Computed values

| Formula | Space group | Functional | Result |
|---|---|---|---|
| monoclinic CaGe2O6Zn | No. 15 | DFT-r2SCAN | average self-force constant of Ca 153 N/m; average self-force constant of Zn 196 N/m; average self-force constant of Ge 577 N/m; average self-force constant of O 263 N/m |
| LiTcO4·3H2O | P63mc | r²SCAN+rVV10 | average self-force constant of Li 56 N/m; average self-force constant of Tc 1146 N/m; average self-force constant of O 409 N/m; average self-force constant of H 277 N/m |